Simulation summary

We ran optB86b-vdW on r2SCAN geometries on Fe replacing Al (Fe<sub>Al</sub>) in cubic platinum dialuminide (No. 225) (Δμ<sub>i</sub> ≤ 0 and vacancy E<sub>f</sub> ≥ 0 as the only bounds on the rich limits, no limits from other compounds) (remark: not checked against measurements) and found that its heat of solution of bulk iron at the Pt-rich limit is 0.50 eV and its heat of solution of bulk iron at the Al-rich limit is 1.82 eV.

We ran RPBE//r2SCAN+rVV10 on the reaction Zr(CO)2* + 4 F* → ZrF4(CO)2(g) at the added Zr atom (originally bonded to 6 F) on β-phase ZrF<sub>4</sub>(100) with a single added ZrF<sub>4</sub> unit (A = 1.54 nm² per surface cell) (remark: not checked against measurements) and found that its energy cost of releasing the etch product from the surface into the gas phase is -0.62 eV.

When the TS of the ligand exchange SiF<sub>4</sub>(g) + SiH<sub>2</sub>I<sub>2</sub>(g) → SiF<sub>3</sub>I(g) + SiH<sub>2</sub>FI(g) (singlet-state reaction) is calculated with ωB97X-D3(BJ), the interatomic distance R(Si-F) of the incipient bond is 1.80 angstrom and the Mayer's bond order for the nascent silicon-fluorine bond is 0.63.

When an In atom (bonded to 5 O at 2.02 to 2.24 Å) in amorphous In-Zn oxide (In:Zn = 2:1) (defect-free, quenched sample 8) is calculated with LAK on r2SCAN geometries (remark: such values missed their lab check, which had only other elements; a learned potential made the glass), the ¹¹⁵In nuclear quadrupole coupling constant (C_Q) is 348 MHz.

We ran HSE06 on r2SCAN geometries on cubic aluminium antimonide (No. 216) (tensile axis ∥ [100], all other σ<sub>ij</sub> = 0) (remark: on a coarse k-mesh that may miss the band edges) and found that its E<sub>g</sub> at the highest stress reached with r2SCAN is 0.00 eV.

When the gas-phase oxidative addition of CH<sub>3</sub>CH<sub>2</sub>I to Mo(CH<sub>2</sub>CHCHCH<sub>2</sub>)<sub>2</sub> to form Mo(CH<sub>2</sub>CHCHCH<sub>2</sub>)<sub>2</sub>(C<sub>2</sub>H<sub>5</sub>)I is calculated with ωB97X-D3(BJ) (remark: the path may end in a higher isomer of the product), the C···I separation in the product after cleavage of this bond is 4.48 angstrom, the Mayer bond index for the cleaved C-I bond in the product is 0.00, the new Mo–C bond length in the product is 2.17 angstrom, the Mayer bond order of the new Mo-C bond in the product is 0.95, the new Mo–I bond length in the product is 2.79 angstrom and the Mayer bond order of the new Mo-I bond in the product is 0.94.

When a F–Cl defect pair (F<sub>i</sub>–Cl<sub>C</sub>) in 4H-carborundum (No. 186) (C_h site, net magnetic moment 0 μB at q = 0 and 1 μB at q = -1, not the lowest-energy form but a metastable one at q = 0) is calculated with HSE, the trap level E<sub>t</sub> − E<sub>v</sub> (−1/0) is 2.93 eV and the trap depth E<sub>c</sub> − E<sub>t</sub> (−1/0) is 0.21 eV.

We ran r²SCAN on an O vacancy near the a-Al<sub>2</sub>O<sub>3</sub>/ZnO(11-20) interface (5.3 Å into the amorphous Al2O3 from interface 1, total charge +2, reaction: H in the O vacancy + H on a nearby anion → the vacancy + H2) (remark: one path at one site in one model; the reactants have a lower arrangement; only H's modes are counted, with one too many at the saddle; not checked against measurements) and found that its zero-point vibrational energy (ZPVE) correction to the forward barrier height, with H is -0.073 eV, its ZPE correction to E<sub>a</sub>,fwd with D in place of H is -0.052 eV, its zero-point energy correction to the reverse barrier for hydrogen is 0.024 eV, its zero-point correction to the reverse barrier with deuterium is 0.017 eV, its ΔE<sub>ZPE</sub> (reaction, H) is -0.097 eV and its zero-point vibrational energy (ZPVE) correction to the energy of reaction, deuterium case is -0.068 eV.

When a Hf atom (bonded to 5 O at 2.00 to 2.63 Å and 1 Hf at 3.24 Å; 1.7 Å from the defect's centre; 1.1 Å into the monoclinic HfO2 from the interface) at an O vacancy (charge 0; 0.7 Å into the monoclinic HfO2 from the interface) in a stack of monoclinic HfO2(001) on amorphous SiO2 is calculated with PBEsol ΔSCF on HSE06 geometries (remark: atoms' shifts narrowly missed their lab check; one small model of the interface; the frozen core made Hf's shifts 21% too large in test molecules), the Hf 4f chemical shift relative to the same atom in the absence of the defect is -0.41 eV, the Hf 4f chemical shift due to initial-state effects, relative to the same atom in the defect-free system is 0.06 eV and the Hf 4f ΔBE, final-state part (with defect minus without, same atom) is -0.47 eV.

When the reaction Ti(CH3CH(CH2)CH3)CpCl2* → TiCpCl2* + CH3CH(CH2)CH3* on Al-terminated γ-TiAl(110) is calculated with rev-vdW-DF2 (remark: this method puts whole depositions too far uphill), the energy change of the surface reaction, each species adsorbed on its own is -0.64 eV.

We ran r2SCAN on r2SCAN+rVV10 geometries on a Cl atom (bonded to W) of intact adsorbed WCl5 on adsorbate-free Co(0001) (surface coverage 1.19 nm⁻²) (remark: a charge-transfer final state, so the main line may lie higher) and found that its final-state Bader charge of Cl, including the core-hole charge is 0.02 e and its gain in QTAIM electron population of the adsorbate due to the core hole (exaggerates the charge transfer) is 0.94.

We ran r²SCAN on a vacancy–N defect pair (V<sub>In</sub>–N<sub>O</sub>) in bixbyite diindium trioxide (No. 206) (charge 0, C1 symmetry, atom: the defect's N, with 1 O and 1 In as neighbours) and found that its single-atom spring constant k<sub>max</sub> along the stiffest direction with all other atoms clamped is 60.2 eV/Å², its second-largest eigenvalue of the single-atom Hessian (all other atoms frozen) is 3.35 eV/Å² and its minimum principal value of the onsite force-constant tensor Φ<sub>ii</sub> (all other atoms clamped) is 2.82 eV/Å².

We ran RPBE on r2SCAN geometries on Ca replacing Si (Ca<sub>Si</sub>) in tetragonal tungsten silicide (No. 139) (remark: not checked against measurements; may not be converged with the cell's size) and found that its dissolution energy of Ca with elemental bulk Ca and Si as reference states is 3.77 eV.

When wurtzite GaN with Lu on 33.3% of the cation sites ((0001) film at -2% biaxial strain, one quasi-random Ga32Lu16N48 cell, uniform polarization reversal through the layered hexagonal structure) is calculated with r2SCAN+rVV10, the cell volume per cation at the saddle point is 25.31 Å3, the c/a at the transition state is 1.640 and the theoretical energy gap (at the transition state) is 1.98 eV.

When the H-O pair (interstitial H and interstitial O) in RuAl (Pm-3m) (CsCl type structure, 108-site supercell, 3.76 Å apart, sharing no host neighbours, H beside 2 Ru and 2 Al, O beside 2 Al and 2 Ru) is calculated with PBEsol on rescaled r2SCAN geometries (remark: not checked against measurements), the E<sub>b</sub> (positive if bound) is -0.080 eV.

We ran r2SCAN+rVV10 on the reaction Al-O + HCl → Al-Cl + H-O of one molecule with one Al-O bond in Al<sub>3</sub>O<sub>3</sub>N in the amorphous state (at one 1.83 Å bond picked as typical, with the attacked Al bonded to 4 O and 1 N, and the leaving O to 3 Al at angles of 114° and 129° to the bond, before the molecule comes) (remark: a learned potential made the glass) and found that its Bader charge on Al at the site of attack is 2.49 e and its leaving O Bader charge is -1.67 e.

When brittle cleavage parallel to the (211) crystallographic plane of cubic burnt lime (No. 225) (stepped cut, 6.78 × 8.30 Å cell) is calculated with r²SCAN (remark: not checked against measurements), the Griffith work of fracture after relaxation (both fracture surfaces together, lowest-energy structure identified by r2SCAN) is 3.47 J m⁻².

When an O atom (bonded to 2 Ga and 1 Zn at 1.82 to 2.08 Å) in amorphous Ga-Zn mixed oxide with a molar Ga-to-Zn ratio of 5:1 (pristine, quenched model 7) is calculated with LAK on r2SCAN geometries (remark: such values missed their lab check; a learned potential made the glass), the nuclear quadrupole coupling constant C_Q of ¹⁷O is 5.52 MHz.

We ran HSE on a Si atom (bonded to 2 O at 1.60 to 1.61 Å, 1 N at 1.84 Å and 1 Si at 2.48 Å; 1.5 Å from the defect's centre; 0.9 Å into the amorphous SiO2 from the interface) at an O vacancy (charge 0; 1.4 Å into the amorphous SiO2 from the interface) in a stack of SiO<sub>2</sub>-covered GaN(1-100) (remark: one small model of the interface) and found that its IAO-derived net atomic charge q(Si) in the ground state is 1.34 e.

When a N–N defect pair (N<sub>O</sub>–N<sub>O</sub>) in hexagonal germanium(IV) oxide (charge +1, C1 symmetry, local vibrational mode: the highest of 5, mainly a stretch of N-N) is calculated with r²SCAN (remark: its lab check passed, but had no case like this), the ¹⁴N → ¹⁵N isotope shift of the harmonic frequency with both defect N atoms substituted is -38.7 cm-1.

When the gas-phase reaction [Zr(SiH3)4]2 → 2 Zr(SiH3)4 is calculated with a collision-limit estimate on PBE0-D3(BJ) (remark: not checked against measurements; a species has a lower, rearranged form), the log10 of an upper bound on the high-pressure rate constant in s⁻¹ at 200 °C is -27.0, the log10 of an upper bound on the high-pressure rate constant in s⁻¹ at 300 °C is -18.1 and the log10 of an upper bound on the high-pressure rate constant in s⁻¹ at 400 °C is -11.9.

We ran rev-vdW-DF2 on the band of the skeletal bend at CH bonded to two C and Ru (mixed with the antisymmetric Ru-C stretch of CH bonded to two C and Ru; one mode per cell) at the reacting site after the step O-H* + Ru(EtCp)(dmpd) → O-Ru(EtCp)* + Hdmpd (dmpd = 2,4-dimethylpentadienyl) on hydroxylated monoclinic HfO<sub>2</sub>(-111) with terminal and bridging OH densities of 2.3 and 2.3 nm⁻² respectively (A<sub>cell</sub> = 1.3 nm²) (remark: such values missed their lab check in r2SCAN+rVV10; the product may have lower forms) and found that its harm. freq. is 566 cm-1.

We ran rev-vdW-DF2 on MoO<sub>2</sub>Br<sub>2</sub> surface species on a Mo<sub>5</sub>Si<sub>3</sub>(110) slab with silicon termination and found that its minimum adsorbate–surface Mo–Si distance is 2.50 angstrom, its shortest Mo-Mo bond length at the adsorbate/surface interface is 2.89 angstrom, its minimum adsorbate–surface Br–Mo distance is 2.67 angstrom, its minimum adsorbate–surface O–Si distance is 1.66 angstrom, its Mo–Br bond length in the adsorbate is 2.67 angstrom and its Mo–O bond length in the adsorbate is 2.00 angstrom.

We ran HSE06 ΔSCF on r2SCAN+rVV10 geometries on a surface C atom (bonded to 3 C, and to Hf of the adsorbate; 0.1 Å above the adsorbate-free surface's top heavy atom) beside reacted Hf(NMe2)4 (split into C8H23HfN4 (on C) and H (on C)) on symmetrically dimerized bare diamond(100)(2×1) surface (surface coverage 0.99 nm⁻²) (remark: its lab check passed, but had no case like this; other products may be lower) and found that its C 1s core-level binding energy (CLBE, from the surface's pre-adsorption vacuum level, aligned to one measured peak) is 288.92 eV and its ΔE<sub>B</sub>(C 1s) relative to the substrate line is -2.07 eV.